Within HSE06 hybrid DFT, a random solid solution of Zr0.375Ti0.625O2 [Pbca, no. 61] is found to have a gaps to the conduction edge at other points (near k = (0.32, 0.04, 0)) of 4.36 eV.

A (0001) slab of rhombohedral SiP [R-3m, no. 166] (P-terminated, with Si beneath) was studied in r2SCAN+rVV10, where its cleavage energy equals 18.6 meV/Å² and its tensile surface stress averaged over directions equals 0.1 N/m.

The (010) surface of Pt3B [Imm2] (ending in half a plane of PtB over Pt) was studied in r2SCAN meta-GGA, where its tensile surface stress averaged over directions equals 1.4 N/m.

Within r2SCAN+rVV10, trigonal GeSi2H [P-3m1, no. 164] is found to have an exfoliation energy of 11.9 meV/Å², an exfoliation energy of 19 meV/atom, a layer ionisation energy of 4.44 eV and a layer electron affinity of 3.53 eV.

Within r2SCAN meta-GGA, a (100) slab of tetragonal PdCrTeO6 [P42nm, no. 102] (terminated by 3 O, with PdCrTe beneath) is found to have a mean surface energy of 1.12 J/m² and a mean tensile surface stress averaged over directions of 2.1 N/m.

orthorhombic La2ZrS5 [Pnma, no. 62] was studied in r2SCAN meta-GGA, where its calculated least direct gap equals 1.42 eV.

A (10-1) slab of monoclinic (NH4)2PaF7 [P21/c, no. 14] (F-terminated, with F beneath, from the bulk band edges) was studied in r2SCAN+rVV10, where its ionization energy equals 9.32 eV.

Within HSE06 hybrid DFT, the point defect Mg_Tb in trigonal Tb2SiCl2 [P-3m1, no. 164] (remark: 4f levels left out) is found to have a transition level above valence band (0/-1) of 0.03 eV and a transition level below conduction band (0/-1) of 0.16 eV.

Within HSE06 hybrid DFT, the point defect N_Se in monoclinic InSe is found to have a transition level above valence band (+1/0) of 0.09 eV, a transition level below conduction band (+1/0) of 1.48 eV, a transition level above valence band (0/-1) of 0.43 eV and a transition level below conduction band (0/-1) of 1.14 eV.

Within r2SCAN meta-GGA, the (312) surface of Ta4Rh5Sb5 [I-4] (ending in RhSb over Ta4Rh3Sb4) is found to have a work function of 4.37 eV.

Within HSE06 hybrid DFT, Be on Ga's site next to Si on Ga's site in wurtzite GaN [P63mc] is found to have a net spin moment (charge 0) of 0 μB.

Within r2SCAN+rVV10 with HSE06 band edges, interstitial Cu in InBr3 [R-3] (remark: further charges may be stable) is found to have an emission width at 300 K (electron capture at charge +2) of 0.42 eV.